Calculated properties

| Formula | Symmetry | Case | Method | r2SCAN electron SBH in contact with GaN(10$\bar{1}$0) using band edges from HSE06 [eV] | p-type Schottky barrier height on GaN(10$\bar{1}$0) (r2SCAN with HSE06 band edges) [eV] |
|---|---|---|---|---|---|
| Ni$_{4}$Zn$_{2}$Si | No. 123 | partner: GaN(10-10), face: (1 1 1) | r²SCAN with HSE06's edges | 1.56 | 1.64 |